Calculated properties

| Crystal | Symmetry | Case | Method | Remark | Result | experiment |
|---|---|---|---|---|---|---|
| Ru₂IrCo₂ | R3m | - | SOGGA11 | - | electronic DOS in a window of about ±0.4 eV centered on the Fermi energy 1.394 states/eV per atom; spin polarization near the Fermi level -4.62 %; largest single-site spin moment (m_max) 0.986 Bohr magnetons | - |
| Tl2Cr2PbO8 | R-3m | neutral Cr-on-Tl antisite, 26-atom cell | LDA+U | - | cell spin magnetic moment 4.999 Bohr magnetons; largest single-site spin moment (m_max) 2.992 Bohr magnetons | - |
| MgNbPt2 | P4/mmm | (110) surface, 6.1 Å film | MS-PBEl | - | computed VBM–CBM gap 0.0 eV | - |
| Ca2Ag | I4/mcm | (100) surface, 14.8 Å film | r²SCAN | - | workfunction 2.6 eV | - |
| double perovskite Ba₂ZnReO₆ | - | neutral vacant rhenium site (Va_{Re}), 40 atoms per supercell, pure elements as reference | GGA-PBEsol | doubtful | formation energy 8.1 eV | - |
| Ag₆Cu₃AlIn₂ | C2/m | - | HSE | doubtful: it includes the strain energy of another functional's geometry | heat of formation 0.0 eV/atom | - |
| Mg₂Sc₂Ir₄B | I4/mmm | - | GGA-PBEsol | - | volume per atom 15 Å³/atom | - |
| Hf₅IrGa₂ | Fmmm | neutral vacant hafnium site (Va_{Hf}) (6-fold site), 32 atoms per supercell | SOGGA | - | electronic DOS in a window of about ±0.4 eV centered on the Fermi energy 0.931 states/eV per atom | - |
| CuHg2GaTe4 | I-42m | - | PBEsol+D3(BJ) | doubtful: it includes the strain energy of another functional's geometry | heat of formation -0.1 eV/atom | - |
| Fe8Pt | I4/mmm | (100) surface, 8.6 Å film | HISS | doubtful: it includes the strain energy of another functional's geometry | surface energy per unit area 1.6 J/m² | - |
| K2CuO2 | I4/mmm | (100) surface, 7.7 Å film | DFT-LDA | - | computed VBM–CBM gap 0.0 eV | - |
| Hf2CSb | P63/mmc | (11-20) surface, 5.1 Å film | r²SCAN | - | workfunction 4.0 eV | - |
| Sr₂Ca₂MgIn₃ | R3m | - | GGA-PBEsol | - | compression modulus 32 GPa | - |
| RaCa2As2 | P-3m1 | - | GGA-PBEsol | without LO-TO splitting | maximum zone-center phonon frequency (no LO-TO splitting) 200 cm⁻¹ | - |
| NbCr₄Ga | F4̄3m | - | GGA-PBEsol | - | electronic DOS in a window of about ±0.4 eV centered on the Fermi energy 0.637 states/eV per atom | - |
| Ba3ScTi2O9 | P-3m1 | - | r²SCAN | - | spin polarization near the Fermi level -45.11 % | - |
| SiGeC4N8 | P-43m | - | TPSS | - | electron effective mass m* 1.10 m_0 | - |
| stannite Cu2CdSnS4 | I-42m | Zn substituting for Cu, 1 in 8 | HSE | doubtful | computed widest gap in the density of states around E_F 0.928 eV | undoped Cu2CdSnS4 (stannite, I-42m): band gap 1.29 eV (direct) |
| Ni₄Cu₃Zn | I4/mmm | substitutional aluminum impurity at the zinc site (Al_{Zn}), on 1 of 4 sublattice sites | r²SCAN | - | electronic DOS in a window of about ±0.4 eV centered on the Fermi energy 1.079 states/eV per atom | - |
| cristobalite-like germanium(IV) selenide | I4̄2d | substitutional zinc impurity at the germanium site (Zn_{Ge}), 25% Zn substitution | HSE | - | computed widest gap in the density of states around E_F 1.497 eV; computed energy gap between occupied and unoccupied states 1.497 eV | undoped GeSe2 (amorphous): optical gap 2.18 eV (298 K, Tauc gap) |
| Ag2Cu | P4/nmm | - | GGA-PBEsol | - | electronic DOS in a window of about ±0.2 eV centered on the Fermi energy 0.280 states/eV per atom | - |
| TaMoS₃Se | Pmc2₁ | - | r2SCAN+D3(BJ) | - | computed VBM–CBM gap 0.0 eV | - |
| Ba3Sr2Pt | - | (100) film, about 9 Å thick (on the ordered crystal's own axes) | GGA-PBEsol | - | computed VBM–CBM gap 0.0 eV | - |
| Cs₂MoOBr₅ (100) | I4mm | d_slab = 11.2 Å | DFT-LDA | - | magnetic moment 0.1 μB/atom | - |
| Pb2O3 | Pnma | (001) surface, 11.7 Å film | WC | doubtful: the cells may differ in a second way, such as a distortion that only some of them made, so their differences needn't come from the stated change | computed E_g^dir 1.151 eV | - |
| Sc₆Al₂N | Fm3̄m | - | HISS | - | electronic DOS in a window of about ±0.4 eV centered on the Fermi energy 0.688 states/eV per atom | - |
| Cd2ZnS2Te | P3m1 | neutral Cd vacancy (site 1 of 4), 36-atom cell, from the pure elements | OFR2 | doubtful: it includes the strain energy of another functional's geometry | formation energy 3.6 eV | - |
| YMoN3 | P21/m | - | HSE | - | electron effective mass m* 0.83 m_0 | - |
| CoAuCuSn3 | P-3m1 | (10-10) surface, 10.6 Å film | OFR2 | - | workfunction 4.3 eV | - |
| Hf₄CuZn | P4/mmm | substitutional platinum impurity at the copper site (Pt_{Cu}), on 1 of 4 sublattice sites | BEEF-vdW | - | electronic DOS in a window of about ±0.4 eV centered on the Fermi energy 0.670 states/eV per atom | - |
| LuFe₄Ge₂ (100) | P4₂/mnm | d_slab = 7.0 Å | HSE12 | doubtful: it includes the strain energy of another functional's geometry | surface energy per unit area 1.7 J/m² | - |
| Hf2Zn3Ga | Pmm2 | neutral Hf vacancy (next to 2 Ga, 2 Hf and 10 Zn), 36-atom cell | r²SCAN | - | electronic DOS in a window of about ±0.4 eV centered on the Fermi energy 0.421 states/eV per atom | - |